Simulation summary

| Formula | Symmetry | System | Functional | Remark | Result | measured |
|---|---|---|---|---|---|---|
| TlGaI4 | P21/c | (010) surface, ending in I (out of GaI) over I, I, Ga (out of GaI), I, Tl, Tl, I, GaI, I, I, I, I, GaI and I, from the bulk band edges | HSE06 hybrid DFT | - | conduction band minimum below the vacuum level 3.5 eV | - |
| Gd2S3-type Y2O3 | Pnma | electron self-trapping | r2SCAN meta-GGA | no self-trapped carrier was found | trapping energy 0.00 eV | - |
| PdBi2Li8O10(20-5) surface | C2/m | top layer PdBi2Li8O10, then PdBi2Li8O10 | r2SCAN meta-GGA | - | surface energy 1.1 J/m² | - |
| WY2O6(010) surface | P2_12_12_1 | top layer half a plane of Y, then 4 O, 3 O, YO, Y, 3 O, W2O, W2O, 3 O, Y, YO, 3 O, 4 O, 4 Y and 4 O, from the bulk band edges | r2SCAN meta-GGA | - | conduction band minimum below the vacuum level 2.3 eV | - |
| Sc2MoO6 | P42/mnm | (101) surface, ending in ScO over O | r2SCAN meta-GGA | - | surface energy 1.1 J/m² | - |
| α-Al2O3 | - | vacancy on the aluminum sublattice neighboring an yttrium substitutional on aluminum | HSE06 hybrid DFT | Y_Al–v_Al(+1) can rearrange into a lower defect; the host may rearrange around Y_Al–v_Al(+1); Y_Al–v_Al can rearrange into a lower defect; another spin is within 0.1 eV | total magnetisation (charge state +1) 2 μ_B | - |
| alpha-Al2ZnS4 | - | zinc antisite on the aluminum site | r²SCAN with HSE06 band edges | further charges may be stable | (-1/0) CTL above the VBM 0.76 eV; (-1/0) CTL below the CBM 2.68 eV | - |
| low cristobalite (SiO2) | - | (001) facet, top layer O, then Si, from the bulk band edges | HSE06 hybrid DFT | - | conduction band minimum below the vacuum level 3.3 eV | SiO2 (amorphous): electron affinity = 0.9 eV (298 K) |